Formula	Symmetry	System	Method	Remark	Result
monoclinic La1 Ru1 Si2	P21/m, #11	point defect Y_{La}, 1 in every 8 substituted	HSE06	-	substitution energy -0.04 eV
orthorhombic Au1 Ni2 Ta1	Fmmm, #69	-	SevenNet-0 (machine-learned potential)	-	volume 14.1 Å³/atom
trigonal Cl7 Nb3 Te1	P-3m1, #164	2D form, 2-layer stack	HSE06+D3(BJ)	-	ionization energy 5.73 eV
tetragonal Ag1 Pt2 Se4	I41/amd, #141	-	SOGGA	-	density of states within about 0.4 eV of the Fermi level 0.444 states/eV per atom
tetragonal Ba1 Bi2 Pd4	P42/mnm, #136	-	r2SCAN+rVV10+SOC	-	density of states within about 0.4 eV of the Fermi level 0.538 states/eV per atom
orthorhombic ordered Cd0.2Zn0.8S	Imm2, #44	(100) face, d_slab = 5.8 Å	HSEsol	-	electron affinity 3.41 eV
monoclinic Bi5 Sb1 Se2 Te7	Cm, #8	2D form, 1 layer thick	r2SCAN+D3(BJ)	-	cleavage energy 0.31 J/m2
Ca2Mg3Ir	P63/mmc	(10-10) surface, 15.3 Å film	HSE06	-	density of states within about 0.2 eV of the Fermi level 0.504 states/eV per atom
akimotoite (magnesium metasilicate)	R-3, #148	point defect Sb_{Mg}, 1 in every 14 substituted	SevenNet-0+D3(BJ) (machine-learned potential)	-	substitution energy 6.63 eV
TlCdSbCl6	P312	(11-20) surface, 13.7 Å film	SCAN	-	electron affinity 3.36 eV
cubic zirconium carbide	-	point defect Na_{Zr}, 1 in every 16 substituted	r2SCAN	-	density of states within about 0.4 eV of the Fermi level 0.262 states/eV per atom
cubic Mg1 Rh1 Sc1 Zn1	F-43m, #216	(110) face, d_slab = 6.8 Å	HSE06	doubtful: it includes the strain energy of another functional's geometry	surface energy 1.26 J/m2
CaMgGe	Pnma	(100) surface, 14.8 Å film	HSE06	-	ionization energy 2.22 eV
tetragonal Ga1 Mo1 Ta2	P4/mmm, #123	(110) face, d_slab = 9.4 Å	rMS-RPBEl	-	density of states within about 0.2 eV of the Fermi level 0.730 states/eV per atom
tetragonal Mg2 Ti1 Zr2	I4/mmm, #139	(110) face, d_slab = 6.4 Å	HSE06	-	work function 3.59 eV
orthorhombic As1 Cu3 S2 Se2	Fmm2, #42	point defect W_{As}, 1 in every 4 substituted	HSE06	doubtful: a missing or small moment may come from starting with too little spin, or none	density of states within about 0.4 eV of the Fermi level 0.166 states/eV per atom
orthorhombic In3 Mg2 Y1	Cmmm, #65	-	PBEsol	without LO-TO splitting	top optical phonon 221 cm-1
hexagonal ordered Mg2PdGa0.5Al0.5	P-6m2, #187	(11-20) face, d_slab = 4.4 Å	HSE06	-	theoretical band gap 0.00 eV
rhombohedral Ba2 Cu1 Ni1	R3m, #160	(11-20) face, d_slab = 8.6 Å	SOGGA	-	density of states within about 0.2 eV of the Fermi level 0.893 states/eV per atom
rhombohedral La5 S8 Y3	R-3m, #166	point defect Sr_{La} (site 1 of 3), 1 in every 10 substituted	r2SCAN+D3(BJ)-ATM	-	theoretical gap between filled and empty levels 0.000 eV
Sc3Ru2PdIn3	P-62m	(10-10) surface, 6.6 Å film	optB88-vdW	-	density of states within about 0.2 eV of the Fermi level 0.793 states/eV per atom
Nb14ZnSn	P4/mmm	neutral Nb vacancy (site 1 of 5), 32-atom cell, from the pure elements	r2SCAN+D3(BJ)-ATM	-	defect formation energy 2.06 eV
tetragonal B2 Ca1 Co2 N1	I4/mmm, #139	point defect O_{N}, 1 in every 5 substituted	HSEsol	-	density of states within about 0.4 eV of the Fermi level 0.209 states/eV per atom; spin polarisation near the Fermi level -13.75 %; net spin moment of the cell 5.232 μB; largest spin moment on one atom 1.143 μB
rhombohedral C2 Mg1 O6 Sn1	R-3, #148	neutral point defect V_{Sn}, 40-atom supercell, referenced to the pure elements	vdW-DF2	doubtful: it includes the strain energy of another functional's geometry	defect formation energy 4.22 eV